Computed values

According to GLLB-SC, Ge4SSe3 [Pm, monoclinic] (+1% axial strain along [001] at fixed cross-section) (remark: doubtful) has an orientationally averaged effective hole mass (harmonic average) of 0.633 m_e. According to optB88-vdW, LiCuH2 [R-3m, rhombohedral] (initial space group C2/m) has an orientationally averaged effective hole mass (harmonic average) of 0.188 m_e.